Calculated properties

Compound, Space group, Case, Method, Remark, Phonon-scattering resonance frequency f_res [THz]
4H-silicon carbide, P63mc, "Fe substituting for C, 4H, C(k) site, q = +2, 2 unpaired electrons, off-center Fe", r²SCAN + T-matrix, not checked against measurements; the defect's scattering is probably a little low; a weak resonance can come from the cell's size; leaves out scattering by the defect's spin or reorientation, 3.9